Simulation summary

At the BEEF-vdW level, Cd2Ca6N (space group No. 225) (+1% biaxial strain in (111), no Poisson relaxation) shows a density of states within about 0.2 eV of the Fermi energy of 0.809 states/eV per atom, a total energy per atom referenced to zero strain of 1.173 meV/atom and a half-trace of the in-plane stress tensor (compression negative) of 0.688 GPa.